Relaxed structures from a DFT study of MoO2Br2 adsorbed on Si-terminated tetragonal MoSi2(112) precovered with 16.9 Si per nm²

They can include metastable forms and reference structures, such as a clean host or a free molecule. Learned potentials proposed many of the starting structures, and made any amorphous part.

A slab (Br2Mo25O2Si81, net moment 0.9 μB), relaxed in rev-vdW-DF2 with the first 48 atoms held:
110
Lattice="12.8556 0 0 -3.222 9.6417 0 0 0 27.5" pbc="T T F"
Si 3.178 3.18 6
Si 9.606 3.18 6
Si -0.039 6.394 6
Si 6.389 6.394 6
Si 3.172 9.608 6
Si 9.6 9.608 6
Si 5.609 2.397 6.673
Si 12.036 2.397 6.673
Si 2.392 5.611 6.673
Si 8.82 5.611 6.673
Si -0.825 8.825 6.673
Si 5.603 8.825 6.673
Mo 1.581 1.583 7.321
Mo 8.009 1.583 7.321
Mo 4.793 4.797 7.321
Mo 11.22 4.797 7.321
Mo 1.576 8.011 7.321
Mo 8.004 8.011 7.321
Si 3.982 0.769 7.968
Si 10.41 0.769 7.968
Si 0.765 3.983 7.968
Si 7.193 3.983 7.968
Si 3.977 7.197 7.968
Si 10.404 7.197 7.968
Si 3.196 3.199 8.641
Si 9.624 3.199 8.641
Si -0.02 6.413 8.641
Si 6.407 6.413 8.641
Si 3.191 9.627 8.641
Si 9.619 9.627 8.641
Mo 5.597 2.385 9.289
Mo 12.024 2.385 9.289
Mo 2.38 5.599 9.289
Mo 8.808 5.599 9.289
Mo -0.836 8.813 9.289
Mo 5.591 8.813 9.289
Si 1.57 1.571 9.937
Si 7.997 1.571 9.937
Si 4.781 4.785 9.937
Si 11.209 4.785 9.937
Si 1.564 7.999 9.937
Si 7.992 7.999 9.937
Si 4 0.787 10.609
Si 10.428 0.787 10.609
Si 0.784 4.001 10.609
Si 7.212 4.001 10.609
Si 3.995 7.215 10.609
Si 10.423 7.215 10.609
Mo 3.176 3.199 11.304
Mo 9.607 3.179 11.287
Mo -0.022 6.385 11.286
Mo 6.419 6.424 11.329
Mo 3.166 9.628 11.256
Mo 9.633 9.636 11.31
Si 5.577 2.42 11.889
Si 12.023 2.402 11.908
Si 2.364 5.591 11.924
Si -0.824 8.802 11.91
Si 5.603 8.807 11.919
Si 8.833 5.583 12.005
Si 1.606 7.999 12.385
Si 1.632 1.593 12.527
Si 8.026 8.084 12.505
Si 8.004 1.589 12.595
Si 4.781 4.844 12.626
Si 11.148 4.774 12.725
Mo 10.409 0.819 13.22
Mo 7.115 3.971 13.217
Mo -2.324 7.261 13.242
Mo 3.926 7.284 13.185
Mo 4.053 0.718 13.255
Mo 0.788 3.944 13.311
Si 3.204 9.637 13.746
Si 9.428 3.135 13.88
Si 3.189 3.213 13.87
Si 0.031 6.363 13.852
Si 6.756 6.389 13.873
Si 9.604 9.605 13.897
Si 11.607 2.992 14.583
Si 2.913 5.443 14.596
Si -0.822 9.028 14.615
Si 5.38 9.274 14.596
Si 5.951 2.154 14.651
Si 1.575 8.062 14.8
Si 8.713 7.341 14.998
Si 1.079 1.964 15.14
Si 5.952 4.596 15.478
Si 5.069 6.818 15.51
Si -1.769 6.299 15.635
Si 7.771 9.594 15.579
Si 3.419 1.64 15.679
Si 8.121 3.717 15.863
Si 0.422 4.915 15.908
Si -1.034 8.218 16.83
Si 4.381 9.474 16.814
Si 12.336 1.345 16.926
Si 6.805 2.035 16.913
Si 11.594 3.552 16.945
Si 2.58 5.388 16.932
Si 2.646 7.832 16.943
Si 4.656 3.224 17.032
Si 9.688 5.003 17.048
Si 6.355 8.206 16.959
Si 8.48 7.069 17.39
Si -2.994 8.971 17.881
O 1.814 8.466 18.219
Mo 0.104 8.512 19.055
Br 3.688 1.216 19.831
O 0.044 7.027 19.845
Br -2.503 8.93 20.17

A slab (Br2Mo25O2Si81, net moment 0.8 μB), relaxed in rev-vdW-DF2 with the first 48 atoms held:
110
Lattice="12.8556 0 0 -3.222 9.6417 0 0 0 27.5" pbc="T T F"
Si 3.178 3.18 6
Si 9.606 3.18 6
Si -0.039 6.394 6
Si 6.389 6.394 6
Si 3.172 9.608 6
Si 9.6 9.608 6
Si 5.609 2.397 6.673
Si 12.036 2.397 6.673
Si 2.392 5.611 6.673
Si 8.82 5.611 6.673
Si -0.825 8.825 6.673
Si 5.603 8.825 6.673
Mo 1.581 1.583 7.321
Mo 8.009 1.583 7.321
Mo 4.793 4.797 7.321
Mo 11.22 4.797 7.321
Mo 1.576 8.011 7.321
Mo 8.004 8.011 7.321
Si 3.982 0.769 7.968
Si 10.41 0.769 7.968
Si 0.765 3.983 7.968
Si 7.193 3.983 7.968
Si 3.977 7.197 7.968
Si 10.404 7.197 7.968
Si 3.196 3.199 8.641
Si 9.624 3.199 8.641
Si -0.02 6.413 8.641
Si 6.407 6.413 8.641
Si 3.191 9.627 8.641
Si 9.619 9.627 8.641
Mo 5.597 2.385 9.289
Mo 12.024 2.385 9.289
Mo 2.38 5.599 9.289
Mo 8.808 5.599 9.289
Mo -0.836 8.813 9.289
Mo 5.591 8.813 9.289
Si 1.57 1.571 9.937
Si 7.997 1.571 9.937
Si 4.781 4.785 9.937
Si 11.209 4.785 9.937
Si 1.564 7.999 9.937
Si 7.992 7.999 9.937
Si 4 0.787 10.609
Si 10.428 0.787 10.609
Si 0.784 4.001 10.609
Si 7.212 4.001 10.609
Si 3.995 7.215 10.609
Si 10.423 7.215 10.609
Mo 3.185 3.19 11.303
Mo 9.603 3.181 11.283
Mo -0.004 6.383 11.304
Mo 6.412 6.419 11.328
Mo 3.166 9.621 11.271
Mo 9.624 9.639 11.274
Si 5.575 2.403 11.89
Si 12.013 2.412 11.894
Si 2.378 5.607 11.904
Si -0.8 8.787 11.898
Si 5.59 8.819 11.918
Si 8.845 5.573 11.989
Si 1.608 1.601 12.512
Si 1.632 7.98 12.54
Si 8.012 8.079 12.465
Si 7.994 1.586 12.599
Si 4.788 4.824 12.648
Si 11.161 4.791 12.722
Mo 10.394 0.842 13.21
Mo 7.12 3.952 13.226
Mo -2.343 7.267 13.187
Mo 4.009 7.258 13.212
Mo 4.059 0.728 13.285
Mo 0.805 3.934 13.298
Si 6.835 6.363 13.838
Si 3.178 9.527 13.779
Si 9.446 9.54 13.818
Si 3.216 3.161 13.864
Si 9.446 3.177 13.862
Si 0.047 6.439 13.87
Si 2.79 5.392 14.484
Si -1.181 9.315 14.481
Si 5.997 2.095 14.603
Si 11.619 2.958 14.576
Si 5.454 9.33 14.63
Si 8.773 7.341 15.027
Si 1.182 2.067 15.17
Si 1.058 8.441 15.171
Si 6.03 4.59 15.502
Si 11.076 0.046 15.61
Si 5.392 6.886 15.613
Si -1.669 6.469 15.65
Si 3.522 1.702 15.848
Si 0.385 4.887 15.818
Si 8.232 3.871 15.919
Si 3.158 7.604 15.966
Si -0.894 8.511 16.668
Si 7.103 1.941 16.756
Si 4.131 3.872 16.818
Si 11.653 3.479 16.932
Si 2.394 5.557 16.919
Si 4.58 9.375 16.875
Si -0.293 1.286 16.959
Si 9.845 5.129 17.094
Si 6.647 8.229 17.089
Si 8.922 7.348 17.462
O 6.213 2.229 18.096
Si -2.515 9.165 18.341
Mo 5.492 3.757 19.046
Br 5.043 6.243 19.117
Br 7.907 4.264 19.651
O 4.466 3.159 20.221

A slab (Br2Mo25O2Si81), relaxed in rev-vdW-DF2 with the first 48 atoms held:
110
Lattice="12.8556 0 0 -3.222 9.6417 0 0 0 27.5" pbc="T T F"
Si 3.178 3.18 6
Si 9.606 3.18 6
Si -0.039 6.394 6
Si 6.389 6.394 6
Si 3.172 9.608 6
Si 9.6 9.608 6
Si 5.609 2.397 6.673
Si 12.036 2.397 6.673
Si 2.392 5.611 6.673
Si 8.82 5.611 6.673
Si -0.825 8.825 6.673
Si 5.603 8.825 6.673
Mo 1.581 1.583 7.321
Mo 8.009 1.583 7.321
Mo 4.793 4.797 7.321
Mo 11.22 4.797 7.321
Mo 1.576 8.011 7.321
Mo 8.004 8.011 7.321
Si 3.982 0.769 7.968
Si 10.41 0.769 7.968
Si 0.765 3.983 7.968
Si 7.193 3.983 7.968
Si 3.977 7.197 7.968
Si 10.404 7.197 7.968
Si 3.196 3.199 8.641
Si 9.624 3.199 8.641
Si -0.02 6.413 8.641
Si 6.407 6.413 8.641
Si 3.191 9.627 8.641
Si 9.619 9.627 8.641
Mo 5.597 2.385 9.289
Mo 12.024 2.385 9.289
Mo 2.38 5.599 9.289
Mo 8.808 5.599 9.289
Mo -0.836 8.813 9.289
Mo 5.591 8.813 9.289
Si 1.57 1.571 9.937
Si 7.997 1.571 9.937
Si 4.781 4.785 9.937
Si 11.209 4.785 9.937
Si 1.564 7.999 9.937
Si 7.992 7.999 9.937
Si 4 0.787 10.609
Si 10.428 0.787 10.609
Si 0.784 4.001 10.609
Si 7.212 4.001 10.609
Si 3.995 7.215 10.609
Si 10.423 7.215 10.609
Mo 3.187 3.197 11.312
Mo 9.599 3.186 11.288
Mo -0.018 6.383 11.295
Mo 6.414 6.417 11.31
Mo 3.162 9.624 11.268
Mo 9.626 9.629 11.313
Si 5.578 2.413 11.873
Si 12.007 2.4 11.908
Si 2.375 5.595 11.891
Si -0.824 8.789 11.923
Si 5.589 8.803 11.941
Si 8.835 5.593 11.99
Si 1.635 7.965 12.424
Si 1.614 1.573 12.51
Si 8.011 8.091 12.513
Si 8.006 1.609 12.569
Si 4.793 4.842 12.572
Si 11.148 4.77 12.74
Mo 10.373 0.831 13.234
Mo 7.118 3.978 13.216
Mo 3.958 7.218 13.199
Mo 4.054 0.738 13.312
Mo 0.81 3.938 13.326
Mo -2.326 7.258 13.274
Si 3.243 9.608 13.741
Si 6.729 6.409 13.809
Si 3.16 3.08 13.863
Si 9.448 3.178 13.863
Si 0.022 6.365 13.851
Si 9.567 9.6 13.884
Si 5.921 2.149 14.549
Si 2.736 5.367 14.533
Si 11.628 2.874 14.586
Si -0.93 9.041 14.645
Si 1.428 8.158 14.804
Si 5.388 9.481 14.796
Si 8.688 7.355 15.028
Si 1.09 1.851 15.161
Si 6.029 4.664 15.463
Si 11.048 0 15.614
Si 5.25 6.939 15.576
Si -1.708 6.345 15.707
Si 3.47 1.432 15.843
Si 8.185 3.846 15.897
Si 0.331 4.812 15.853
Si 3.925 3.812 16.165
Si 3.095 7.525 16.346
Si 6.994 1.949 16.676
Si 11.6 3.395 16.943
Si -1.06 8.314 16.924
Si -0.378 1.202 17.028
Si 9.784 5.033 17.135
Si 2.33 5.368 17.057
Si 6.512 8.263 17.068
Si 4.406 9.414 17.095
Si 8.717 7.228 17.451
O 0.399 8.373 17.716
Mo 4.249 0.582 18.125
Si -2.799 9.01 18.36
Br 5.875 2.757 18.633
O 2.971 1.333 18.909
Br 2.775 8.998 19.582

A slab (Br2Mo25O2Si81, net moment 0.9 μB), relaxed in rev-vdW-DF2 with the first 48 atoms held:
110
Lattice="12.8556 0 0 -3.222 9.6417 0 0 0 27.5" pbc="T T F"
Si 3.178 3.18 6
Si 9.606 3.18 6
Si -0.039 6.394 6
Si 6.389 6.394 6
Si 3.172 9.608 6
Si 9.6 9.608 6
Si 5.609 2.397 6.673
Si 12.036 2.397 6.673
Si 2.392 5.611 6.673
Si 8.82 5.611 6.673
Si -0.825 8.825 6.673
Si 5.603 8.825 6.673
Mo 1.581 1.583 7.321
Mo 8.009 1.583 7.321
Mo 4.793 4.797 7.321
Mo 11.22 4.797 7.321
Mo 1.576 8.011 7.321
Mo 8.004 8.011 7.321
Si 3.982 0.769 7.968
Si 10.41 0.769 7.968
Si 0.765 3.983 7.968
Si 7.193 3.983 7.968
Si 3.977 7.197 7.968
Si 10.404 7.197 7.968
Si 3.196 3.199 8.641
Si 9.624 3.199 8.641
Si -0.02 6.413 8.641
Si 6.407 6.413 8.641
Si 3.191 9.627 8.641
Si 9.619 9.627 8.641
Mo 5.597 2.385 9.289
Mo 12.024 2.385 9.289
Mo 2.38 5.599 9.289
Mo 8.808 5.599 9.289
Mo -0.836 8.813 9.289
Mo 5.591 8.813 9.289
Si 1.57 1.571 9.937
Si 7.997 1.571 9.937
Si 4.781 4.785 9.937
Si 11.209 4.785 9.937
Si 1.564 7.999 9.937
Si 7.992 7.999 9.937
Si 4 0.787 10.609
Si 10.428 0.787 10.609
Si 0.784 4.001 10.609
Si 7.212 4.001 10.609
Si 3.995 7.215 10.609
Si 10.423 7.215 10.609
Mo 3.188 3.195 11.313
Mo 9.605 3.177 11.281
Mo -0.006 6.385 11.306
Mo 6.412 6.421 11.322
Mo 3.165 9.62 11.28
Mo 9.624 9.638 11.271
Si 5.576 2.401 11.894
Si 12.014 2.415 11.89
Si 2.376 5.608 11.903
Si -0.801 8.785 11.903
Si 5.593 8.817 11.919
Si 8.846 5.57 11.986
Si 1.608 1.6 12.509
Si 1.627 7.979 12.546
Si 8.016 8.075 12.463
Si 7.996 1.585 12.605
Si 4.801 4.831 12.637
Si 11.159 4.786 12.724
Mo 10.406 0.837 13.209
Mo 7.13 3.952 13.215
Mo -2.352 7.266 13.189
Mo 4.007 7.256 13.222
Mo 4.052 0.723 13.294
Mo 0.798 3.936 13.295
Si 6.831 6.369 13.829
Si 3.179 9.519 13.795
Si 9.45 9.552 13.806
Si 3.211 3.146 13.874
Si 9.446 3.172 13.868
Si 0.035 6.439 13.874
Si 2.786 5.376 14.474
Si -1.191 9.303 14.486
Si 6.063 2.061 14.617
Si 11.619 2.951 14.573
Si 5.493 9.278 14.61
Si 8.755 7.354 15.025
Si 1.156 2.047 15.166
Si 1.02 8.438 15.183
Si 6.013 4.59 15.446
Si 11.081 0.062 15.62
Si -1.704 6.461 15.649
Si 5.395 6.878 15.601
Si 3.473 1.671 15.844
Si 0.374 4.89 15.819
Si 8.175 3.819 15.933
Si 3.146 7.605 15.877
Si 4.085 3.87 16.703
Si -0.928 8.494 16.677
Si 4.483 9.413 16.831
Si 6.953 1.987 16.863
Si 11.641 3.477 16.927
Si 2.391 5.567 16.902
Si -0.29 1.291 16.981
Si 9.81 5.103 17.066
Si 6.58 8.299 17.073
Si 8.876 7.349 17.449
O 4.753 3.731 18.203
Si -2.521 9.161 18.361
Mo 5.495 2.154 19.051
Br 2.719 9.282 19.057
Br 3.115 1.596 19.702
O 6.531 2.71 20.236

A slab (Br2Mo25O2Si81, net moment 0.9 μB), relaxed in rev-vdW-DF2 with the first 48 atoms held:
110
Lattice="12.8556 0 0 -3.222 9.6417 0 0 0 27.5" pbc="T T F"
Si 3.178 3.18 6
Si 9.606 3.18 6
Si -0.039 6.394 6
Si 6.389 6.394 6
Si 3.172 9.608 6
Si 9.6 9.608 6
Si 5.609 2.397 6.673
Si 12.036 2.397 6.673
Si 2.392 5.611 6.673
Si 8.82 5.611 6.673
Si -0.825 8.825 6.673
Si 5.603 8.825 6.673
Mo 1.581 1.583 7.321
Mo 8.009 1.583 7.321
Mo 4.793 4.797 7.321
Mo 11.22 4.797 7.321
Mo 1.576 8.011 7.321
Mo 8.004 8.011 7.321
Si 3.982 0.769 7.968
Si 10.41 0.769 7.968
Si 0.765 3.983 7.968
Si 7.193 3.983 7.968
Si 3.977 7.197 7.968
Si 10.404 7.197 7.968
Si 3.196 3.199 8.641
Si 9.624 3.199 8.641
Si -0.02 6.413 8.641
Si 6.407 6.413 8.641
Si 3.191 9.627 8.641
Si 9.619 9.627 8.641
Mo 5.597 2.385 9.289
Mo 12.024 2.385 9.289
Mo 2.38 5.599 9.289
Mo 8.808 5.599 9.289
Mo -0.836 8.813 9.289
Mo 5.591 8.813 9.289
Si 1.57 1.571 9.937
Si 7.997 1.571 9.937
Si 4.781 4.785 9.937
Si 11.209 4.785 9.937
Si 1.564 7.999 9.937
Si 7.992 7.999 9.937
Si 4 0.787 10.609
Si 10.428 0.787 10.609
Si 0.784 4.001 10.609
Si 7.212 4.001 10.609
Si 3.995 7.215 10.609
Si 10.423 7.215 10.609
Mo 3.175 3.198 11.296
Mo 9.606 3.18 11.289
Mo -0.022 6.385 11.285
Mo 6.419 6.424 11.327
Mo 3.166 9.627 11.258
Mo 9.634 9.635 11.312
Si 5.577 2.421 11.889
Si 12.022 2.403 11.908
Si 2.364 5.593 11.916
Si -0.824 8.802 11.911
Si 5.604 8.809 11.918
Si 8.833 5.583 12.009
Si 1.603 8.002 12.386
Si 1.633 1.592 12.524
Si 8.028 8.084 12.509
Si 8.005 1.588 12.597
Si 4.78 4.842 12.628
Si 11.147 4.777 12.73
Mo 4.054 0.72 13.249
Mo 10.411 0.818 13.223
Mo 7.114 3.971 13.22
Mo 3.926 7.287 13.185
Mo 0.789 3.946 13.31
Mo -2.32 7.263 13.253
Si 3.206 9.638 13.749
Si 9.428 3.134 13.882
Si 3.188 3.214 13.85
Si 0.036 6.362 13.851
Si 6.745 6.394 13.867
Si 9.609 9.605 13.899
Si 11.609 2.993 14.585
Si 2.905 5.437 14.573
Si -0.815 9.03 14.62
Si 5.383 9.275 14.6
Si 5.952 2.151 14.662
Si 1.594 8.047 14.803
Si 8.712 7.327 14.997
Si 1.076 1.964 15.14
Si 5.969 4.607 15.481
Si 5.061 6.823 15.511
Si 3.426 1.662 15.65
Si 7.776 9.591 15.583
Si -1.722 6.329 15.67
Si 8.131 3.712 15.871
Si 0.43 4.898 15.908
Si 4.365 9.475 16.817
Si 12.334 1.346 16.938
Si 6.799 2.041 16.928
Si 2.607 5.348 16.907
Si 2.671 7.783 16.95
Si -1.002 8.282 16.852
Si 4.64 3.251 17
Si 11.594 3.551 16.951
Si 9.7 5.013 17.042
Si 6.343 8.216 16.954
Si 8.443 7.043 17.38
Si 9.833 8.939 17.824
O 1.827 8.313 18.253
Mo 0.175 8.776 19.083
O 3.452 0.813 19.189
Br -2.352 8.695 20.1
Br 0.719 7.263 20.967
